Calculated properties

When a pair made of a Ca substitutional on Ga and a Ca substitutional on Ga (Ca_Ga–Ca_Ga) in GaN (charge -1, spin 1/2, about Cs symmetry, nucleus: Ga with 4 N at 1.94 to 1.96 Å, 3.36 Å from the atom with the most spin) is calculated with DD-PBE0 on HSE06 geometries, the ⁶⁹Ga quadrupole coupling constant is 4.04 MHz and the net unpaired spin inside the atomic Voronoi polyhedron is -0.002 electrons.